| Compound | Case | Theory | Remark | ¹⁷O QCC (C_Q) [MHz] |
|---|---|---|---|---|
| amorphous-phase InGaZnO4 | O atom (bonded to 1 In, 2 Ga and 1 Zn; 3.46 Å from the defect) at interstitial H (charge -1; as a hydroxyl; nearest metals Zn at 2.4 Å, Zn at 2.5 Å, Ga at 2.5 Å, Ga at 2.5 Å and In at 2.8 Å) | LAK on r2SCAN geometries | such values missed their lab check; a learned potential made the glass; metals trap two of the electrons, and in HSE06 such forms are almost never as stable as charge +1 | 1.92 |